amorphous SiO2 with a surface OH density of 4.1 nm⁻², band of the Si-O stretch of O bonded to Hf and Si (the lower in wavenumber of 2 such; 3 modes per cell) at the reacting site after the step O-H* + (O)2Hf(NEtMe)2* → (O)3Hf(NEtMe)* + HNEtMe (earlier: Hf(NEtMe)4 binds at O-H and loses NEtMe as HNEtMe, then the grafted group loses NEtMe as HNEtMe to another O-H), A_cell = 1.5 nm²; PBEsol (remark: not checked against measurements; one small patch, and a learned potential made the glass; the product may have lower forms); IR band intensity per simulation cell (electric field along the surface normal) 100 km/mol